DFT results

HgMg<sub>3</sub>S<sub>4</sub> (#215) was studied in PET-OMAD-S (machine-learned potential), where its formation energy equals -1.11 eV per atom.
Within HSE06, ZnPt<sub>6</sub>Co<sub>4</sub>Fe (#25) (remark: doubtful: the cell isn't fully relaxed) is found to have a formation energy of -0.56 eV per atom.
Within AM05, CuK<sub>4</sub>RbSb<sub>2</sub> (#166) is found to have a formation energy of -0.31 eV per atom.
Pd<sub>4</sub>CrTi (#12) was studied in r²SCAN (remark: not the ground state; doubtful), where its formation energy equals -0.40 eV per atom.
CoAgSn6 (R-3) was studied in r²SCAN, where its formation energy equals 0.18 eV per atom.
ScPb<sub>2</sub>O<sub>3</sub>F (#129) was studied in PBEsol, where its formation energy equals -2.23 eV per atom.
Within r²SCAN, GaCo<sub>2</sub>Nb<sub>2</sub>As (#122) is found to have a formation energy of -0.52 eV per atom.
SnGeSi (P-3m1) was studied in r²SCAN, where its formation energy equals 0.16 eV per atom.
LiO4Cl (P42/nmc) was studied in MACE-MPA-0 (machine-learned potential), where its formation energy equals -0.69 eV per atom. In experiments on LiO4Cl (Pnma), the formation enthalpy is -380.74 kJ/mol (298.15 K).
RhCo5 (C2/m) was studied in LDA (remark: doubtful: it includes the strain energy of another functional's geometry), where its formation energy equals 0.07 eV per atom.
NbPt2S4Te2 (C2/m) was studied in rev-vdW-DF2, where its formation energy equals -0.43 eV per atom.
Within r²SCAN, Al<sub>4</sub>Pt<sub>2</sub>Cr (#166) is found to have a formation energy of -0.91 eV per atom.